| crystal | symmetry | theory | result |
|---|---|---|---|
| Na4Sn3S8 | C2/c, No. 15 | DFT-r2SCAN | hole mass (along b) 3.8 m_e; hole mass (at 20° from the normal to the bc plane) 6.2 m_e; hole mass (at 20° from c) 17 m_e |
| YZrNi2P2 | P63/mmc, No. 194 | DFT-r2SCAN | plasma frequency 3.10 eV; rms Fermi velocity 4.64 ×10⁵ m/s; resistivity times mean free path 25.4 ×10⁻¹⁶ Ω m²; lowest plasma frequency 2.49 eV; highest plasma frequency 3.37 eV; resistivity times mean free path along best axis 22.0 ×10⁻¹⁶ Ω m² |
| Ga2HfF6 | P-3m1, No. 164 | r²SCAN+rVV10 | electrons per atom (filled shells, Ga 4s) 1.6; band centre from the valence band top (filled shells, Ga 4s) -3.00 eV; electrons per atom (filled shells, Ga 4p) 0.7; band centre from the valence band top (filled shells, Ga 4p) -4.08 eV; electrons per atom (filled shells, Hf 5d) 1.4; band centre from the valence band top (filled shells, Hf 5d) -6.85 eV |
| ordered CaNi2Sn1.5Ge0.5 | P-4m2, No. 115 | DFT-r2SCAN | nearest neighbours (Ni–Ge) 2.48 Å; nearest neighbours (Ni–Sn) 2.48 Å; nearest neighbours (Ca–Sn) 3.29 Å |
| Sc2Rh | Fd-3m, No. 227 | DFT-r2SCAN | electrons outside the atoms per formula unit 0.26 |
| C4H16Ga2MnN4S4 | C2/c, No. 15 | r²SCAN+rVV10 shifted to the HSE06 gap | refractive index at long wavelengths 1.86; electronic permittivity 3.48; refractive index at 589 nm 1.90; birefringence at long wavelengths 0.062; birefringence at 589 nm 0.067; Abbe number 34 |
| RbClF4 | C2/c, No. 15 | r²SCAN shifted to the HSE06 gap | refractive index at long wavelengths 1.62; electronic permittivity 2.61; refractive index at 589 nm 1.64; birefringence at long wavelengths 0.189; birefringence at 589 nm 0.204; Abbe number 34 |
| Sr2CdRhO6 | P21/c, No. 14 | DFT-r2SCAN | field gradient Vzz (Sr) -4.13 ×10²¹ V/m²; field gradient's asymmetry (Sr) 0.37; quadrupole coupling size (Sr) 30.4 MHz; highest NQR line (Sr) 5.02 MHz; field gradient Vzz (Cd) -1.65 ×10²¹ V/m²; field gradient's asymmetry (Cd) 0.39 |
| Na2LiP | P63/mmc, No. 194 | DFT-r2SCAN | quadrupole coupling size (Li) 0.297 MHz; highest NQR line (Li) 0.148 MHz; field gradient Vzz (P) 2.41 ×10²¹ V/m²; field gradient's asymmetry (P) 0.00 |
| Mg8Pt2In | C2/m, No. 12 | DFT-r2SCAN | volume 21.2 Å³ per atom |
| FePt5Cu2 | I4/mmm, No. 139 | DFT-r2SCAN | field gradient Vzz (Fe) -1.76 ×10²¹ V/m²; field gradient's asymmetry (Fe) 0.00; field gradient Vzz (Cu) -0.06 ×10²¹ V/m²; field gradient's asymmetry (Cu) 0.00; quadrupole coupling size (Cu) 0.343 MHz; highest NQR line (Cu) 0.171 MHz |
| FeGeO3 | C2/c, No. 15 | r²SCAN+U | elastic constant (C46) 5.3 GPa |